Simulation summary

amorphous SiO2 with 4.1 OH/nm², reaction C8H11O2Si* + H2O → C8H12O3Si + H* at a full inhibitor layer of trimethoxy(phenyl)silane (bound by SiPh(OMe)3 + H* → SiC8H11O2* + CH4O; 2.1 per nm²), 1.45 nm² cell by HSE06-D3(BJ)//r2SCAN+rVV10 (remark: r2SCAN+rVV10 missed its lab check on layers' densities and losses; a higher saddle may lie on the way; one patch of a glass that a learned potential made; the slab has a lower form) → activation barrier (from the adsorbed state) 1.69 eV, transition-state energy (relative to the separated reactants) 1.05 eV
amorphous Ta2O5 with 4.7 OH per nm², carrying the product of O-H* + Ru(acac)2(CO)2 → O-Ru(acac)(CO)2* + Hacac, reaction Ru(acac)(CO)2* + H2 → RuH(CO)2* + Hacac, 1.27 nm² cell by optB88-vdW//r2SCAN+rVV10 (remark: not checked against measurements; a lower path may exist; one patch of a glass that a learned potential made; the precursor's own reaction is doubtful; the reference surface relaxed to a lower form; the slab has a lower form) → activation barrier (from the adsorbed state) 1.73 eV, transition-state energy (relative to the separated reactants) 1.62 eV
clean Ta(110), reaction Ru(EtCp)2 → C14H17Ru* + H* (by C-H scission; Ru(EtCp)2 = bis(ethylcyclopentadienyl)ruthenium), 1.23 nm² cell by optB88-vdW//r2SCAN+rVV10 (remark: r2SCAN+rVV10 missed its lab check on barriers; the adsorbed molecule has a nearly broken bond) → activation barrier (from the adsorbed state) 1.06 eV
bare TiN(100), reaction C5H9O2* + H2 → tBuCOOH + H* at a full inhibitor layer of pivalic acid (bound by tBuCOOH → C5H9O2* + ½ H2; 3.9 per nm²), 1.78 nm² cell by r2SCAN+rVV10 (remark: this method missed its lab check on layers' densities and losses; a higher saddle may lie on the way; the reference surface relaxed to a lower form) → activation barrier (from the adsorbed state) 1.90 eV, transition-state energy (relative to the separated reactants) 1.68 eV
clean c-TaN(100), distorted, reaction HfCp2Cl2 → Hf(C5H5)2Cl* + Cl* (HfCp2Cl2 = dichlorobis(cyclopentadienyl)hafnium), 1.54 nm² cell by optB88-vdW//r2SCAN+rVV10 (remark: r2SCAN+rVV10 missed its lab check on barriers; a structure isn't fully relaxed; its electronic state is in doubt; the ideal slab's distortion is peculiar to this cell) → activation barrier (from the adsorbed state) 0.32 eV, transition-state energy (relative to the separated reactants) -2.11 eV
amorphous HfO2 with 6.7 OH/nm², reaction SiH3Cl → SiH3* + Cl*, 1.19 nm² cell by rev-vdW-DF2//r2SCAN+rVV10 (remark: r2SCAN+rVV10 missed its lab check on barriers; a lower path may exist; an adduct forms first, over the path's highest saddle; one patch of a glass that a learned potential made) → activation barrier (from the adsorbed state) 0.04 eV, transition-state energy (relative to the separated reactants, after an earlier step) -0.47 eV, transition-state energy of an earlier step on adsorption (relative to the separated reactants) -0.26 eV
hydrogen-passivated Si0.5Ge0.5(100)-(2×1) surface with a single H on every dimer atom, reaction Si-H* + RuO4 → Si-(RuO4·H)*, 1.22 nm² cell by optB88-vdW//r2SCAN+rVV10 (remark: r2SCAN+rVV10 missed its lab check on barriers; a lower, reacted state exists; one random arrangement of the alloy) → activation barrier (from the adsorbed state) 0.04 eV
clean W(110), reaction C3H4F3S* → C3H3F3 + SH* at a full inhibitor layer of CF3C2H4SH (bound by CF3C2H4SH → C3H4SF3* + ½ H2; 6.1 per nm²), 1.48 nm² cell by rev-vdW-DF2//r2SCAN+rVV10 (remark: r2SCAN+rVV10 missed its lab check on layers' densities and losses; a lower path may exist; from a constrained structure, not a true saddle; the products lie above the transition state; the saddle may be that of another motion) → activation barrier 1.08 eV
wurtzite CoO(0001) with 5.7 bridging OH per nm² (a model of native cobalt oxide), reaction Ru(PhEt)(Et-chd) → C16H21Ru* + H* (by C-H scission, and then H2O leaves to the gas, taking the surface's OH with it; Ru(PhEt)(Et-chd) = (1-ethyl-1,4-cyclohexadiene)(ethylbenzene)ruthenium), 1.40 nm² cell by HSE06-D3(BJ)//r2SCAN+rVV10 (remark: r2SCAN+rVV10 missed its lab check on barriers; a lower path may exist; crowded by its periodic images) → activation barrier (from the adsorbed state) 1.34 eV
β-Si3N4(0001) with 6.0 OH and 6.0 NH per nm², reaction O-H* + Ru(C6H6)(chd) → O-Ru(chd)(C6H6·H)* (Ru(C6H6)(chd) = (benzene)(1,3-cyclohexadiene)ruthenium), 1.50 nm² cell by HSE06-D3(BJ)//r2SCAN+rVV10 (remark: r2SCAN+rVV10 missed its lab check on barriers; a lower path may exist; the slab has a lower form) → activation barrier (from the adsorbed state) 1.68 eV, transition-state energy (relative to the separated reactants) 0.89 eV
clean Pt(111), reaction C6H15O3Si* + H2O → Si(nPr)(OMe)3 + OH* at a full inhibitor layer of trimethoxy(propyl)silane (bound by Si(nPr)(OMe)3 → SiC6H15O3* + ½ H2; 1.8 per nm²), 1.67 nm² cell by r2SCAN+rVV10 (remark: this method missed its lab check on layers' densities and losses) → activation barrier (from the adsorbed state) 1.65 eV, transition-state energy (relative to the separated reactants) 1.03 eV, reaction energy (from the separated reactants to the adsorbed products) 0.28 eV, reaction energy (from the separated reactants to the separated products) 1.64 eV, desorption energy of the gaseous product 1.36 eV
clean Co(0001), reaction CCTBA → C12H9Co2O6* + H* (by C-H scission; CCTBA = dicobalt hexacarbonyl tert-butylacetylene), 1.47 nm² cell by rev-vdW-DF2//r2SCAN+rVV10 (remark: r2SCAN+rVV10 missed its lab check on barriers) → activation barrier (from the adsorbed state) 0.23 eV, transition-state energy (relative to the separated reactants) -4.14 eV
a-Si2N2O surface with 1.7 NH2 nm⁻², 3.4 OH nm⁻² and 3.4 NH nm⁻², reaction O-H* + Mo(PhEt)2 → O-Mo(PhEt)(PhEt·H)* (Mo(PhEt)2 = bis(ethylbenzene)molybdenum), 1.18 nm² cell by r2SCAN+rVV10 (remark: this method missed its lab check on barriers; a higher saddle may lie on the way; a lower path may exist; an unconfirmed saddle; its edge-sharing tetrahedra may be unusually reactive; one patch of a glass that a learned potential made; the slab has a lower form) → activation barrier (from the adsorbed state) 1.43 eV, transition-state energy (relative to the separated reactants) 0.47 eV
clean Mo(110), reaction Ru(cymene)(chd) → Ru(chd)* + cymene* (Ru(cymene)(chd) = (1,3-cyclohexadiene)(p-cymene)ruthenium), 1.12 nm² cell by optB88-vdW//r2SCAN+rVV10 (remark: r2SCAN+rVV10 missed its lab check on barriers; a higher saddle may lie on the way; crowded by its periodic images; the adsorbed molecule has a nearly broken bond) → activation barrier (from the adsorbed state) 2.16 eV
Cl(0.5 ML, fourfold hollow)/Cu(100) in a c(2×2) structure, reaction Cl* + MoO2Cl2 → MoO2Cl3* (bound by one of its O in the place of that Cl), 1.01 nm² cell by RPBE//r2SCAN+rVV10 (remark: r2SCAN+rVV10 missed its lab check on barriers; a higher saddle may lie on the way; the saddle may be that of another motion) → activation barrier (from the adsorbed state) 1.45 eV, transition-state energy (relative to the separated reactants) 1.74 eV
hydroxylated monoclinic ZrO2(-111), with 4.5 bridging OH per nm², carrying the product of Ru(chd)(CO)3 → Ru(chd)(CO)2* + CO, reaction Ru(chd)(CO)2* + H2 → Ru(chd)(CO)(H2)* + CO, 1.33 nm² cell by HSE06-D3(BJ)//r2SCAN+rVV10 (remark: not checked against measurements) → activation barrier (from the adsorbed state) 1.38 eV, transition-state energy (relative to the separated reactants) 1.24 eV, reaction energy (from the separated reactants to the adsorbed products) 0.89 eV, reaction energy (from the separated reactants to the separated products) 1.24 eV, desorption energy of the gaseous product 0.35 eV